Calculated properties

magnesium zirconium antimonide (MgZrSb) [P4/nmm]
functional: MS-B86bl
formation energy from the elements: -0.58 eV atom⁻¹

Ca₆S₅Se [C2/m]
functional: r2SCAN meta-GGA
remark: without LO-TO splitting
top zone-centre optical mode: 276 1/cm

In₂Al₂PSb₃ [R3m], (0001) biaxial strain, ε = -2%
functional: HSE06 hybrid DFT
average volume per atom: 28.8 Å^3/atom

RbYTe2 [R-3m]
functional: r2SCAN meta-GGA
crystallographic density D_x: 4.738 g cm⁻³
average nearest-neighbor distance: 3.249 angstrom
a: 4.521 angstrom
length of lattice vector c: 25.51 angstrom
average of the 6 shortest interatomic distances from the Y site: 3.116 angstrom

intermetallic Cu₃Co [Pm3̄m]
functional: GGA-PBEsol
average volume per atom: 11.1 Å^3/atom

intermetallic Au₇Co [Fm3̄m]
functional: HISS
remark: not the ground state
lowest q = 0 optical phonon frequency ν_opt (minus sign if imaginary): 50.13 1/cm

MoPt2-type VNi₂
functional: MACE-MPA-0 (machine-learned potential)
formation energy from the elements: -0.23 eV atom⁻¹

Ba₂La₂Ag₂SeS₅ [Cm]
functional: r2SCAN meta-GGA
remark: doubtful
reciprocal of the direction-averaged inverse hole effective mass: 0.647 mₑ

Nb4TaMo3 [P4/mmm]
functional: r²SCAN+SOC
DOS within ~0.2 eV of E_F: 0.832 states/eV per atom

indium lead bromide (In₂PbBr₆) [R3]
functional: r²SCAN+rVV10
remark: doubtful: it includes the strain energy of another functional's geometry
formation energy from the elements: -1.14 eV atom⁻¹

BeCdGe2As4 [I-4]
functional: DFT-LDA
remark: without LO-TO splitting
top zone-centre optical mode: 497 1/cm

Hf2NbTe6 [P-31m]
functional: vdW-DF-cx
average volume per atom: 27.7 Å^3/atom

Cs2PtI2Br2 [Pmm2]
functional: r2SCAN meta-GGA
remark: doubtful
reciprocal of the direction-averaged inverse hole effective mass: 3.397 mₑ

rubidium sodium mercury arsenide (Rb₂Na₂HgAs₂) [R3̄m], lattice parameters set to K₂Na₂HgAs₂ values
functional: DD-r²SCANH
calculated band gap E_g: 2.01 eV

Ti₂Zn₂NiCuAl₂ [P4̄m2]
functional: optB86b-vdW
calculated band gap E_g: 0.00 eV

Ba₂ErSbO₆ [Fm3̄m]
functional: HSE06 hybrid DFT
remark: doubtful: the run may have ended in a false, metastable or unconverged electronic or spin state
calculated band gap E_g: 0.00 eV

intermetallic MnAu₇ [I4/mmm]
functional: MACE-MPA-0 (machine-learned potential)
remark: doubtful
formation energy from the elements: 0.00 eV atom⁻¹

calcium rhodium oxide (CaRh₂O₆) [P3̄1m]
functional: rev-vdW-DF2
average volume per atom: 12.5 Å^3/atom

ScCuIn [F-43m]
functional: MS-PBEl
DOS within ~0.2 eV of E_F: 1.060 states/eV per atom
average v_F: 2.954 10⁵ m/s

MgY2SnN4 [I-42m]
functional: HSE06 hybrid DFT
CBM effective mass: 0.28 mₑ

rubidium sodium magnesium arsenide (RbNaMg₂As₂) [P4mm]
functional: HSE06 hybrid DFT
remark: without LO-TO splitting
top zone-centre optical mode: 305 1/cm

yttrium gallium nitride (Y₅GaN₆) [P2/m]
functional: BLYP
remark: doubtful: it includes the strain energy of another functional's geometry
formation energy from the elements: -1.37 eV atom⁻¹

intermetallic Mg₂Cu₃PtZn₆ [Imm2]
functional: DFT-LDA
remark: doubtful: it includes the strain energy of another functional's geometry
energy relative to the composition-weighted average of MgPt₂Zn₃ and MgCu₂Zn₃ in their P6/mmm forms: -8.636 meV per atom

intermetallic TaNi₄ [I4/m]
functional: MACE-MPA-0 (machine-learned potential)
remark: without LO-TO splitting
top zone-centre optical mode: 209 1/cm

titanium oxide (TiO) [P6̄2m]
functional: MN15-L
DOS within ~0.2 eV of E_F: 0.089 states/eV per atom

intermetallic Sr₃Ga₄ [Immm]
functional: WC
formation energy from the elements: -0.53 eV atom⁻¹

palladium boride (PdB₄) [R3̄m]
functional: HISS+SOC
average volume per atom: 8.0 Å^3/atom

intermetallic AuNa₃ [I4/mmm]
functional: r2SCAN meta-GGA
DOS within ~0.4 eV of E_F: 0.280 states/eV per atom
ω_max(Γ) of the simulation cell: 199.0 1/cm

intermetallic LaHf₂Zn₃In₆ [C2/m]
functional: MACE-MPA-0 (machine-learned potential)
formation energy from the elements: -0.19 eV atom⁻¹

intermetallic MgTiRhAl [F4̄3m]
functional: WC
CBM effective mass: 1.32 mₑ

erbium aluminum oxide (ErAlO₃) [R3̄c]
functional: HSE06 hybrid DFT
maximum spin magnetic moment on a single atom: 2.964 Bohr magnetons

intermetallic Hf₂GaBi₃ [P4̄m2], (001) biaxial strain, ε = -1.5%
functional: PET-MAD-S 1.6 (machine-learned potential)
remark: without LO-TO splitting
top zone-centre optical mode: 176 1/cm